Compound & Symmetry & measured & Functional & Remark & Result \\
\hline
SnPbSi$_{6}$ & No. 111 & - & MACE-MPA-0 (machine-learned potential) & - & elastic stiffness coefficient c$_{44}$ 31.23 GPa; polycrystalline Poisson's ratio ν (Hill average) 0.319; longitudinal acoustic velocity (polycrystalline average) 4.889 km s⁻¹; transverse wave speed c$_{T}$ in a polycrystalline solid 2.520 km s⁻¹; Debye temperature from elastic wave velocities 289.4 K \\
Hf$_{4}$S$_{7}$Se & No. 160 & - & PET-OMAD-S (machine-learned potential) & - & elastic stiffness coefficient c$_{44}$ 26.50 GPa; polycrystalline Poisson's ratio ν (Hill average) 0.234; longitudinal acoustic velocity (polycrystalline average) 3.630 km s⁻¹; transverse wave speed c$_{T}$ in a polycrystalline solid 2.138 km s⁻¹; Debye temperature from elastic wave velocities 250.3 K \\
Pd$_{4}$GeSi$_{3}$ & No. 146 & - & SevenNet-0 (machine-learned potential) & - & elastic stiffness coefficient c$_{44}$ 12.39 GPa \\
La$_{3}$Sn & No. 221 & - & DFT-LDA & - & elastic stiffness coefficient c$_{44}$ 33.69 GPa; polycrystalline Poisson's ratio ν (Hill average) 0.280; longitudinal acoustic velocity (polycrystalline average) 3.422 km s⁻¹; transverse wave speed c$_{T}$ in a polycrystalline solid 1.893 km s⁻¹; Debye temperature from elastic wave velocities 201.5 K \\
YAg$_{2}$B$_{2}$C & No. 139 & - & PET-OMat-S (machine-learned potential) & - & elastic stiffness coefficient c$_{44}$ 19.37 GPa; polycrystalline Poisson's ratio ν (Hill average) 0.403; longitudinal acoustic velocity (polycrystalline average) 4.920 km s⁻¹; transverse wave speed c$_{T}$ in a polycrystalline solid 1.980 km s⁻¹; Debye temperature from elastic wave velocities 278.1 K \\
Y$_{2}$Hf$_{3}$C$_{4}$P & No. 160 & - & PET-MAD-S 1.6 (machine-learned potential) & - & elastic stiffness coefficient c$_{44}$ 124.7 GPa \\
HgZnSTe & R3m & - & PET-OMat-S (machine-learned potential) & - & elastic stiffness coefficient c$_{44}$ 15.39 GPa \\
PbHfO$_{2}$F$_{2}$ & No. 160 & - & SevenNet-l3i5 (machine-learned potential) & - & elastic stiffness coefficient c$_{44}$ 44.88 GPa; polycrystalline Poisson's ratio ν (Hill average) 0.326; longitudinal acoustic velocity (polycrystalline average) 4.110 km s⁻¹; transverse wave speed c$_{T}$ in a polycrystalline solid 2.089 km s⁻¹; Debye temperature from elastic wave velocities 287.6 K \\
WAs$_{2}$ & No. 194 & - & MACE-MPA-0 (machine-learned potential) & - & elastic stiffness coefficient c$_{44}$ 12.42 GPa; polycrystalline Poisson's ratio ν (Hill average) 0.369; longitudinal acoustic velocity (polycrystalline average) 4.091 km s⁻¹; transverse wave speed c$_{T}$ in a polycrystalline solid 1.864 km s⁻¹; Debye temperature from elastic wave velocities 234.9 K \\
Hg4SeTe3 & R3m & - & PET-OMAD-S (machine-learned potential) & - & elastic stiffness coefficient c$_{44}$ 9.81 GPa; polycrystalline Poisson's ratio ν (Hill average) 0.378; longitudinal acoustic velocity (polycrystalline average) 2.701 km s⁻¹; transverse wave speed c$_{T}$ in a polycrystalline solid 1.196 km s⁻¹; Debye temperature from elastic wave velocities 125.0 K \\
Cu2GaAlO4 & P-3m1 & - & MACE-MPA-0 (machine-learned potential) & - & elastic stiffness coefficient c$_{44}$ 35.18 GPa \\
AgCuAl & No. 156 & - & EAM (force field) & - & elastic stiffness coefficient c$_{44}$ 32.80 GPa; polycrystalline Poisson's ratio ν (Hill average) 0.360; longitudinal acoustic velocity (polycrystalline average) 4.874 km s⁻¹; transverse wave speed c$_{T}$ in a polycrystalline solid 2.282 km s⁻¹; Debye temperature from elastic wave velocities 307.7 K \\
W$_{2}$Mo$_{2}$GeSi$_{7}$ & No. 99 & - & PET-OMat-S (machine-learned potential) & - & elastic stiffness coefficient c$_{44}$ 160.9 GPa; polycrystalline Poisson's ratio ν (Hill average) 0.195; longitudinal acoustic velocity (polycrystalline average) 7.011 km s⁻¹; transverse wave speed c$_{T}$ in a polycrystalline solid 4.316 km s⁻¹; Debye temperature from elastic wave velocities 590.6 K \\
hexagonal-diamond Ge & No. 194 & Ge (Fd-3m): Poisson's ratio 0.28, microindentation hardness 800 kgf/mm² (single crystal), longitudinal speed of sound 5.18 km/s (293 K); Ge (cubic, Fd-3m): transverse speed of sound 3.2 km/s; Ge (phase not stated): Debye temperature 374 K (low-temperature value) & DFT-LDA & doubtful & elastic stiffness coefficient c$_{44}$ 43.24 GPa; polycrystalline Poisson's ratio ν (Hill average) 0.222; empirically estimated Vickers hardness 7.573 GPa; longitudinal acoustic velocity (polycrystalline average) 5.041 km s⁻¹; transverse wave speed c$_{T}$ in a polycrystalline solid 3.012 km s⁻¹; Debye temperature from elastic wave velocities 355.2 K \\
P$_{2}$Se$_{3}$ & No. 166 & - & PET-OMat-S+D3(BJ) (machine-learned potential) & - & elastic stiffness coefficient c$_{44}$ 14.89 GPa; polycrystalline Poisson's ratio ν (Hill average) 0.262; longitudinal acoustic velocity (polycrystalline average) 3.649 km s⁻¹; transverse wave speed c$_{T}$ in a polycrystalline solid 2.073 km s⁻¹; Debye temperature from elastic wave velocities 250.7 K \\
beta′-CuZn & - & C44 82.4 GPa (bcc, single crystal, ordered), Poisson's ratio 0.356 (298 K, adiabatic, Hill average of single-crystal elastic constants, ultrasonic) & RPBE & - & elastic stiffness coefficient c$_{44}$ 76.55 GPa; polycrystalline Poisson's ratio ν (Hill average) 0.363 \\